Simulation summary

## gas-phase abstraction reaction of ScBr3 with GeH3 to give ScBr2 and GeH3Br
PW6B95-D3(BJ)//ωB97X-D3(BJ) results
remark: the same calculation in ωB97M-V missed its lab check on transition metals' reaction enthalpies
ΔH_rxn at 298 K: 72.5 kJ mol⁻¹

## gas-phase reaction Ru(chd)(CO)2 + HOSiH2OSiH2OH → RuH(OSiH2OSiH2OH)(chd)(CO)2, second reactant: a molecular model of a pair of neighbouring silanols; surface modeled: silica; chd: 1,3-cyclohexadiene
PW6B95-D3(BJ)//ωB97X-D3(BJ) results
remark: not checked against measurements; the new group bends back onto the metal, which a surface may not allow
ΔH_rxn at 298 K: -58.9 kJ mol⁻¹

## gas-phase protolysis Co(Me-amd)2 + N2H4 → Co(Me-amd)(NH2NH) + HMe-amd, HMe-amd: N,N'-dimethylacetamidine, Me-amd: N,N'-dimethylacetamidinate
PW6B95-D3(BJ)//ωB97X-D3(BJ) results
remark: the same calculation in ωB97M-V missed its lab check on transition metals' reaction enthalpies; a ground state's spin is unsure
ΔH_rxn at 298 K: 75.5 kJ mol⁻¹

## abstraction Al(CH3CH(CH3)O)(CH3)2 + Cl → Al(CH3CH(CH2)O)(CH3)2 + HCl in the gas phase
CCSD(T)//ωB97X-D3(BJ) results
ΔH_rxn at 298 K: 2.4 kJ mol⁻¹

## gas-phase protolysis Pt(CH2CHCH2)2 + CH3C(O)OH → Pt(CH2CHCH2)(CH3C(O)O) + CH3CHCH2
ωB97M-V//ωB97X-D3(BJ) results
remark: this method missed its lab check on transition metals' reaction enthalpies
ΔH_rxn at 298 K: -9.8 kJ mol⁻¹
Gibbs free energy of reaction at 100 °C and 1 bar: -15.3 kJ mol⁻¹
Gibbs free energy of reaction at 200 °C and 1 bar: -16.3 kJ mol⁻¹
Gibbs free energy of reaction at 300 °C and 1 bar: -17.2 kJ mol⁻¹
Gibbs free energy of reaction at 400 °C and 1 bar: -18.0 kJ mol⁻¹

## bimolecular gas-phase exchange Si(CH3)4 + GeH4 → SiH(CH3)3 + GeH3CH3
PBE0-D3(BJ)//ωB97X-D3(BJ) results
remark: not checked against measurements
ΔH_rxn at 298 K: 18.8 kJ mol⁻¹

## gas-phase abstraction NbH3Cp2 + Cl → NbH2Cp2 + HCl
PW6B95-D3(BJ)//ωB97X-D3(BJ) results
remark: the same calculation in ωB97M-V missed its lab check on transition metals' reaction enthalpies
ΔH_rxn at 298 K: -175.3 kJ mol⁻¹

## gas-phase ligand exchange Pt(CH3)3Cp + Al(CH3)3 → Pt(CH3)4 + Al(CH3)2Cp
PBE0-D3(BJ)//ωB97X-D3(BJ) results
remark: not checked against measurements
ΔH_rxn at 298 K: 119.2 kJ mol⁻¹

## the gas-phase protolysis SiF4 + HN(CH3)2 → SiF3N(CH3)2 + HF
PBE0-D3(BJ)//ωB97X-D3(BJ) results
ΔH_rxn at 298 K: 59.7 kJ mol⁻¹

## the gas-phase ligand exchange WOF4 + In(CH3)3 → WO(CH3)F3 + In(CH3)2F
ωB97M-V//ωB97X-D3(BJ) results
remark: not checked against measurements
ΔH_rxn at 298 K: 16.0 kJ mol⁻¹
Gibbs free energy of reaction at 100 °C and 1 bar: 14.2 kJ mol⁻¹
Gibbs free energy of reaction at 200 °C and 1 bar: 13.2 kJ mol⁻¹
Gibbs free energy of reaction at 300 °C and 1 bar: 12.1 kJ mol⁻¹
Gibbs free energy of reaction at 400 °C and 1 bar: 10.9 kJ mol⁻¹

## gas-phase protolytic ligand exchange between VCl4 and (CH3)3CNH2 forming V((CH3)3CNH)Cl3 and HCl
r2SCAN-D4//ωB97X-D3(BJ) results
remark: the same calculation in ωB97M-V missed its lab check on transition metals' reaction enthalpies
ΔH_rxn at 298 K: 2.9 kJ mol⁻¹

## gas-phase ligand exchange CoCl2 + CH3CH(CH3)OH → Co(CH3CH(CH3)O)Cl + HCl
ωB97M-V//ωB97X-D3(BJ) results
remark: this method missed its lab check on transition metals' reaction enthalpies
ΔH_rxn at 298 K: 57.6 kJ mol⁻¹
Gibbs free energy of reaction at 100 °C and 1 bar: 60.1 kJ mol⁻¹
Gibbs free energy of reaction at 200 °C and 1 bar: 61.1 kJ mol⁻¹
Gibbs free energy of reaction at 300 °C and 1 bar: 62.1 kJ mol⁻¹
Gibbs free energy of reaction at 400 °C and 1 bar: 63.0 kJ mol⁻¹

## gas-phase ligand exchange Ta((CH3)3CN)(N(CH3)2)3 + BH3 → TaH((CH3)3CN)(N(CH3)2)2 + BH2N(CH3)2
PBE0-D3(BJ)//ωB97X-D3(BJ) results
remark: not checked against measurements
ΔH_rxn at 298 K: -80.1 kJ mol⁻¹

## gas-phase ligand exchange Cu(P(CH3)3)(acac) + Zn(C2H5)2 → Cu(P(CH3)3)(C2H5) + Zn(C2H5)(acac), acac: acetylacetonate
PBE0-D3(BJ)//ωB97X-D3(BJ) results
remark: not checked against measurements
ΔH_rxn at 298 K: 7.5 kJ mol⁻¹

## gas-phase abstraction Mo(PhEt)2 + CH3 → Mo(cyclo[C(CH2CH2)CHCHCHCHCH])(PhEt) + CH4, PhEt: ethylbenzene
PW6B95-D3(BJ)//ωB97X-D3(BJ) results
remark: the same calculation in ωB97M-V missed its lab check on transition metals' reaction enthalpies
ΔH_rxn at 298 K: -20.6 kJ mol⁻¹

## the gas-phase protolysis RhH(CO)4 + CH3C(O)OH → Rh(CH3C(O)O)(CO)4 + H2
ωB97M-V//ωB97X-D3(BJ) results
remark: this method missed its lab check on transition metals' reaction enthalpies
ΔH_rxn at 298 K: 54.0 kJ mol⁻¹
Gibbs free energy of reaction at 100 °C and 1 bar: 71.5 kJ mol⁻¹
Gibbs free energy of reaction at 200 °C and 1 bar: 76.4 kJ mol⁻¹
Gibbs free energy of reaction at 300 °C and 1 bar: 81.1 kJ mol⁻¹
Gibbs free energy of reaction at 400 °C and 1 bar: 85.6 kJ mol⁻¹